compound; space group; functional; remark; enthalpy of formation [eV atom⁻¹]
LaAgSi₂; #63; r²SCAN; -; -0.58
LaAlTa2O8; P2/m; HSE06; -; -3.04
Ta₃Se₂; #139; rVV10; -; -0.43
TaNb5As2P4; P1; r²SCAN; -; -0.98
Pt₄AuCu; #123; vdW-DF2; doubtful: it includes the strain energy of another functional's geometry; 0.14
CdGa₂Te₂Se₂; #5; PET-OMat-S (machine-learned potential); -; -0.49
Li₂MgSnSe₄; #10; PET-OMAD-S+D3(BJ) (machine-learned potential); -; -0.96
NiPt₄Al₅; #123; LAK; doubtful: it includes the strain energy of another functional's geometry; -0.87
ordered In₀.₇₅Al₀.₂₅Sb; #160; PBEsol; -; -0.07
In₂Ga₄P₃Sb₃; #156; r²SCAN; -; -0.30
Fe₆AlGe; #123; HSE06; -; -0.14
Cu₂SnSSe₂; #36; MACE-MPA-0 (machine-learned potential); -; -0.29
NbPd₄; #87; MACE-MPA-0 (machine-learned potential); -; -0.37
Ag2SiTe3; Imm2; r²SCAN; -; -0.08
Y₄Au₃Cd; #123; AM05; -; -0.72
Rb₂ZnSiTe₄; #121; HSE06; -; -0.72